PBE predicts that a neutral O vacancy (site 5 of 6) in Ba2SrTi3O9 [Pmm2] (30-atom cell) (remark: doubtful: the moment doesn't fit the electron count, so bands are partly filled on this k-mesh) has a net spin moment of the cell of 1.433 μB and a largest spin moment on one atom of 0.184 μB.

r2SCAN predicts that a neutral v_Si center (site 7 of 7) in C3 Ge2 Si7 [Cm, no. 8] (36-atom host supercell) (remark: doubtful: the moment doesn't fit the electron count, so bands are partly filled on this k-mesh) has a net spin moment of the cell of 0.800 μB and a largest spin moment on one atom of 0.188 μB.